Simulation summary

With r2SCAN+rVV10 shifted to the HSE06 gap, we obtain for C2H2BrN3Zn in P21/c a n(0) of 1.70, an electronic dielectric constant of 2.89, an index of refraction at 589 nm of 1.72, a birefringence Δn at long wavelengths of 0.113, a Δn(589 nm) of 0.118 and an Abbe number (ν_d) of 40.

Calculations on C9H12ClN3O3Zn in P-1 with r2SCAN+rVV10 shifted to the HSE06 gap yield a n(0) of 1.79, an electronic dielectric constant of 3.19, an index of refraction at 589 nm of 1.87, a birefringence Δn at long wavelengths of 0.488, a Δn(589 nm) of 0.618 and an Abbe number (ν_d) of 11.